First-principles data

- BeCdSnPbAs4 [#5]: PBEsol formation energy referenced to the I-4 phases of BeCdSn2As4 and BeCdPb2As4 7.011 meV/atom